Within DFT-r2SCAN, Ar located at the Σ7 (321)[-111] symmetrical tilt grain boundary in body-centred cubic Mo (solute at its minimum-energy site, area per solute 0.93 nm²) is found to have a shortest Ar-Mo distance from the solute of 2.65 Å, a Bader charge of the Ar solute of -0.22 e and a Voronoi volume of the Ar solute of 20.2 Å³.